crystal  space group  case  functional  remark  theoretical Eg (direct) [eV]
CuZnGaSe3  Cm  (010)-oriented surface, 5.9 Å thick  HSE06 hybrid DFT  -  2.102
ZnWO4 (zinc tungstate)  P2_1/c  (010)-oriented surface, 9.3 Å thick  r2SCAN meta-GGA  -  3.384
Rb2LiIrH6  P-3m1  (11-20)-oriented surface, 8.9 Å thick  DFT (PBEsol)  -  2.139
Be2SnGeP4  I-4  (100) surface, 5.3 Å film  DFT-LDA  doubtful: the cells may differ in a second way, such as a distortion that only some of them made, so their differences needn't come from the stated change  0.509
KNaTl2O2  Cm  (010) surface, 5.3 Å film  HSE06 hybrid DFT  -  1.506
Al2PSb  R3m  (11-20) surface, 4.1 Å film  HSE06 hybrid DFT  -  2.468
Na4AgI5  R-3m  (11-20)-oriented surface, 6.7 Å thick  HSE06 hybrid DFT  -  3.314
HfSnS4  P21/m  sheet, 1 layer  DFT (PBEsol)  -  1.570